Computed values

When GaAgMg2S4 in I-42m is calculated with r2SCAN+rVV10, the optical absorption threshold at 10 per micron is 3.640 eV, the reflectance R at λ = 589 nm is 16.79 %, the optical constant n at 589 nm is 2.389, the extinction coefficient κ (λ = 589 nm) is 0.000, the optical constant n at 193 nm is 2.780 and the extinction coefficient κ (λ = 193 nm) is 1.290.

We ran r2SCAN+D3(BJ) on a neutral platinum antisite on the silicon site (PtSi) (site 3 of 3) in PtIr3Y2Si4 in P-4m2 (30-atom cell, chemical potentials of the pure elements) and found that its defect formation enthalpy ΔH_f is 2.21 eV.